| Compound | Space group | Theory | Remark | Enthalpy of mixing ΔH$_{mix}$ from the F-43m end members CdTe and HgTe [meV per atom] |
|---|---|---|---|---|
| Cd3HgTe4 | P-43m | TPSS | doubtful: it includes the strain energy of another functional's geometry | 3.306 |
| ordered Cd$_{0.5}$Hg$_{0.5}$Te | No. 115 | LDA | doubtful: it includes the strain energy of another functional's geometry | 3.476 |